{"formula": "AgCu2AsTe4", "sg": "I-42m, no. 121", "xc": "isotropic Eliashberg theory in PBEsol", "superconducting transition temperature from isotropic Eliashberg theory [K]": 0.0}
{"formula": "LaPdIn", "sg": "P-62m, no. 189", "xc": "isotropic Eliashberg theory in r2SCAN", "superconducting transition temperature from isotropic Eliashberg theory [K]": 7.7}
{"formula": "ordered Hf0.5Zr0.5Tc2", "sg": "F-43m, no. 216", "xc": "isotropic Eliashberg theory in PBEsol", "superconducting transition temperature from isotropic Eliashberg theory [K]": 16.7}
{"formula": "AcNi", "sg": "P63/mmc, no. 194", "xc": "isotropic Eliashberg theory in PBEsol", "superconducting transition temperature from isotropic Eliashberg theory [K]": 0.5}